Simulation summary

We ran DFT (r2SCAN) on TaV2WO8 (Cmm2) (remark: not the ground state) and found that its electronic density of states near the Fermi level (within about 0.4 eV) is 0.257 states/eV per atom, its spin polarization ratio near the Fermi energy is 86.26 % and its largest single-site spin moment (m_max) is 1.698 μ_B. When CuZnO2 (No. 115) is calculated with DFT-PBE, the cell volume per atom is 12 Å³ per atom. We ran HSE06@PBE on Al7N2P3As2 (No. 8) (1.5 GPa) and found that its computed energy band gap is 1.6 eV. We ran DFT-PBE on AuCu2Pt (No. 216) and found that its electronic density of states near the Fermi level (within about 0.2 eV) is 0.355 states/eV per atom and its average electron speed at the Fermi level is 7.614 10⁵ m/s. We ran DFT-PBE on InAl5Sb6 (No. 157) (biaxially strained by -1.2% in the (10-10) plane) and found that its cell volume per atom is 31 Å³ per atom. We ran r²SCAN+D3(BJ) on zirconium trisulfide (No. 11) and found that its cell volume per atom is 21 Å³ per atom. We ran LAK on ordered HfSn0.5Si0.5O4 (No. 119) (biaxially strained by -1.5% in the (110) plane) (remark: doubtful) and found that its direction-averaged hole mass mh (harmonic mean) is 3.864 mₑ. When Mg7Ti (No. 187) (biaxially strained by +0.75% in the (0001) plane) is calculated with EAM (force field), the cell volume per atom is 22 Å³ per atom. When Cs6OCl4 (No. 167) (lattice fixed to that of Cs6OBr4) is calculated with LAK, the electron effective mass m* is 0.45 mₑ. When MoCo2 (No. 194) (lattice fixed to that of TaCo2) is calculated with DFT-PBEsol, the spin polarization ratio near the Fermi energy is -10.80 % and the largest single-site spin moment (m_max) is 1.283 μ_B. We ran PET-OMat-S (machine-learned potential) on ordered AlAs0.5Sb0.5 (No. 160) and found that its enthalpy of formation is -0.3 eV/atom. When Mn2Co2N (No. 65) is calculated with PET-OMat-S (machine-learned potential) (remark: without LO-TO splitting), the top zone-centre optical mode is 557 1/cm.